gas-phase reaction BMe2(OiPr) → BHMe2 + Me2CO
functional: transition-state theory on CCSD(T)//PBE0-D3(BJ)
remark: not checked against measurements
lg(k∞/s⁻¹) at T = 200 °C: -10.3
lg(k∞/s⁻¹) at T = 300 °C: -6.2
lg(k∞/s⁻¹) at T = 400 °C: -3.2

Ge (Fd-3m) with Ga on 1.56% of the Ge sites (6.8×10²⁰ cm⁻³), periodic array of neutral dopants, at the undoped r2SCAN lattice, no spin-orbit coupling, conduction band edge taken at L
functional: r2SCAN meta-GGA
remark: not checked against measurements
hole–dopant coupling strength (RMS matrix element × cell volume, Δk = 0.55 Å⁻¹, 0.38 eV from the VBM): 49 eV Å³

2H-MoSe2 (P63/mmc), interstitial Ta, in the growth that favours it most, with chemical potentials relative to the elements of -0.58 eV for Ta
functional: r²SCAN+rVV10 with HSE06 band edges
remark: a lower state may be missing; not checked against measurements
formation energy (charge -3, Fermi level at VBM): 9.36 eV
E_form (EF at midgap): 4.65 eV

the reaction Al(CH3)2Cl2* → Al(CH3)Cl2* + CH3* on Al/Rh-terminated RhAl(110)
functional: RPBE//rev-vdW-DF2
activation energy (Ea) relative to the adsorbed reactant state: 0.44 eV

Al2 La1 Pd2 (P4/nmm, No. 129), at the r2SCAN equilibrium geometry
functional: HSE06 hybrid DFT
ρ₀λ product along a (constant mean free path approximation): 9.55 ×10⁻¹⁶ Ω m²
resistivity–mean free path product for transport along c, constant-λ approximation: 37.8 ×10⁻¹⁶ Ω m²
ρλ product (constant mean free path, from the direction-averaged conductivity): 12.7 ×10⁻¹⁶ Ω m²

bilayer of WSSe (S-W-Se from the bottom) on MoSe2 midway between AbA BaB and AbA CbC stacking, stacking notation starts at the bottom, capitals mark anions, common in-plane lattice imposed on the layers
functional: rev-vdW-DF2
remark: not checked against measurements; sensitive to the choice of valence shells
stacking energy relative to AbA BaB: 22.32 meV per unit cell
interlayer gap Δz between the interfacial atomic planes: 3.230 Å

pristine α-Al2O3(0001), ordered monolayer of the amine C10H6F17N (R-NH2 → RNH2*, R = 1H,1H,2H,2H-perfluorodecyl), 2.04 molecules per square nanometre, with 2 in the computational cell
functional: optB88-vdW on rev-vdW-DF2 geometries
remark: this kind of calculation missed its lab check; such changes were mostly too negative
ΔWF upon coating (vacuum-level offset, band bending not included): -0.87 eV

oxygen vacancy near the HfO2/Si(001) interface, Si(001)/a-HfO2, lower interface (#2), 6.6 Å into the HfO2, bonded to 3 Hf
functional: TASK
remark: one site in one model; a metastable level in HSE06; the same calculation in HSE06 missed its lab check
E(+1/0) − EV, with EV of Si: 1.00 eV

monoclinic ZrO2, space group P21/c, doped with manganese (6.25% of cation sites) and containing 3.12% compensating oxygen vacancies, stress-free, Zr30Mn2O62 SQS supercell, one configuration
functional: r²SCAN+rVV10
remark: not checked against measurements
Hill bulk modulus, BH: 178 GPa
Hill shear modulus, GH: 86 GPa

a-Si3N4 with 4.3 NH2/nm² and 4.3 NH/nm², bis(2,4-dimethylpentadienyl)ruthenium adsorbed on a full inhibitor layer of acetic acid (bound by AcOH + NH2* → C2H3O2* + NH3; 4.3 per nm²), 1.16 nm² supercell
functional: transition-state theory on ωB97M-V//r²SCAN+rVV10
remark: not checked against measurements; one patch of a glass that a learned potential made; the slab has a lower form; with estimated vibrations
Arrhenius activation energy Ea,des for desorption of the intact molecule, T = 250 °C: 0.84 eV
log10 of the rate constant for non-dissociative desorption in s⁻¹ at 150 °C: 8.9
log10 of the rate constant for non-dissociative desorption in s⁻¹ at 250 °C: 10.9
log10 of the rate constant for non-dissociative desorption in s⁻¹ at 350 °C: 12.1

Ta(CH3)Cl2* dissociation to TaCl2* + CH3* on Al3Ta(110)-Al
functional: rev-vdW-DF2
remark: this method puts whole depositions too far uphill
reaction energy E_rxn, non-interacting separate adsorbates: 0.19 eV

H-terminated Si(111) (one H per surface Si atom), reaction Si-H* + ZrCl4 → Si-ZrCl3* + HCl (ligand exchange on a hydrogen-ended surface), 1.15 nm² supercell
functional: r²SCAN+rVV10
remark: not checked against measurements
E(pre-reaction complex) − E(surface) − E(gas-phase reactant): -0.38 eV
net energy change from isolated reactants to isolated products: 1.45 eV
reaction energy from isolated reactants to adsorbed products (before desorption): 1.28 eV
energy of desorption of the volatile reaction product: 0.17 eV

gaseous Ru(C2Me2)(CO)3, name: (2-butyne)tricarbonylruthenium
functional: ωB97M-V//ωB97X-D3(BJ)
C 2p character of the orbital vacated on vertical ionization: 38 %
Ru 4d character of the orbital vacated on vertical ionization: 38 %
O 2p character of the orbital vacated on vertical ionization: 9 %
C 2s character of the orbital vacated on vertical ionization: 9 %
root-mean-square (RMS) radius of the orbital from which the electron is removed in vertical ionization: 1.9 Å

gas-phase reaction GaCpMe2 → GaMe2 + Cp
functional: a collision-limit estimate on ωB97M(2)//PBE0-D3(BJ)
remark: not checked against measurements
log10 of the upper limit to the high-pressure-limit rate constant (s⁻¹) at 200 °C: -13.1
log10 of the upper limit to the high-pressure-limit rate constant (s⁻¹) at 300 °C: -7.4
log10 of the upper limit to the high-pressure-limit rate constant (s⁻¹) at 400 °C: -3.4

isolated neutral F–Na atom pair, lowest electronic state found, relative to the separated-atom limit
functional: scalar-relativistic Hartree-Fock
remark: not checked against measurements
energy relative to the separated atoms at R = 0.35 Å: 723.1 eV
energy relative to the separated atoms at R = 0.4 Å: 507.3 eV
energy relative to the separated atoms at R = 0.45 Å: 362.0 eV
energy relative to the separated atoms at R = 0.5 Å: 263.2 eV
energy relative to the separated atoms at R = 0.6 Å: 147.3 eV
energy relative to the separated atoms at R = 0.7 Å: 89.70 eV

CuAl (C2/m), (001) surface, outer planes as cut: Al/Al/Cu2/AlCu at depths of 0.0/0.2/1.5/2.8 Å, axes: 12.1 × 4.1 × 6.9 Å
functional: optB88-vdW//rev-vdW-DF2
remark: not checked against measurements
E_vac − EF: 4.28 eV

gaseous Hf(NMe2)2(OH), name: bis(dimethylamido)(hydroxo)hafnium
functional: ωB97M-V without VV10//ωB97X-D3(BJ)
remark: not checked against measurements
mean static electronic polarizability volume α′: 19.3 Å^3

Mo1 P1 (P-6m2, No. 187), self-supporting film (orientation (0001), thickness 0.48 nm), 3 atomic planes thick, phosphorus outermost on each side
functional: r2SCAN meta-GGA
remark: a lower magnetic state may have been missed
density of states at the Fermi level: 1.17 states/(eV atom)

SiO2 on Si3N4 (model 2), N atom (bonded to 3 Si at 1.71 to 1.73 Å; 1.7 Å from the defect's centre; 6.2 Å into the amorphous Si3N4 from the interface) at a Si dangling bond (backed by three N) (charge -1; 5.4 Å into the amorphous Si3N4 from the interface) in a stack
functional: PBEsol ΔSCF on HSE06 geometries
remark: atoms' shifts narrowly missed their lab check; one small model of the interface; the defect has rebonded away from its first site; not converged with the cell's size
N 1s BE shift vs. the same atom without the defect: -0.35 eV
N 1s chemical shift due to initial-state effects, relative to the same atom in the defect-free system: -0.25 eV

(101)-oriented α-cristobalite SiO2 with a single-silanol surface concentration of 4.9 × 10¹⁴ cm⁻², O atom (in Cl2OV; bonded to V; accepting an H bond from O) of the adsorbed product of the step O-H* + VOCl3 → O-VOCl2* + HCl, coverage = 0.61/nm2
functional: PBEsol ΔSCF on r²SCAN+rVV10 geometries
remark: not checked against measurements; the product may have lower forms
chemical shift ΔEb of the oxygen 1s binding energy relative to oxygen bonded to vanadium in VOCl3 vapour: -0.80 eV

La(C4H4O6)(H2O)7⁺ (aq), capped square antiprismatic, singlet, ligand bound by 2 carboxyl O, protonated at alcohol O ×2; ligand, in any protonation state: L-tartrate
functional: ωB97M-V/SMD//B3LYP-D4 with no outer waters
IAO-derived charge on the lanthanum atom: 1.67 e
intrinsic atomic orbital charge on the L-tartrate ligand: -1.44 e
mean IAO fragment charge per aquo ligand: 0.11 e
intrinsic atomic orbital (IAO) charge of the most positive hydrogen: 0.425 e

reaction 3 NiCp(NO)(g) + SiCl4(g) + 7/2 H2(g) → Ni3Si(s) + 3 CpH(g) + 3 NO(g) + 4 HCl(g)
functional: rev-vdW-DF2
remark: this method missed its lab check, putting depositions too far uphill
E_elec(products) − E_elec(reactants): 4.21 eV
Gibbs free energy of reaction at 200 °C and 1 bar partial pressure of each gas: 2.07 eV
Gibbs free energy of reaction at 300 °C and 1 bar partial pressure of each gas: 1.62 eV
Gibbs free energy of reaction at 400 °C and 1 bar partial pressure of each gas: 1.17 eV

O vacancy near the interface of monoclinic HfO2(001) on amorphous SiO2, distance to interface 2 = 1.9 Å, in a-SiO2, Si coordination number 2
functional: TASK
remark: one site in one model; a nearby site is lower; a lower state of another sort isn't counted; the same calculation in HSE06 missed its lab check
Et − EV (+2/0, m-HfO2): 1.92 eV

Rh(CO)_ads → Rh_ads + CO_ads on rhodium (211)
functional: rev-vdW-DF2
stretched Rh-C bond length in the TS geometry (bond breaking): 2.53 Å
magnitude of the TS imaginary frequency with the slab atoms held fixed: 118 cm-1
q_Bader(ads) at the TS: -0.16 e
zero-point energy contribution to the forward activation barrier: 0.00 eV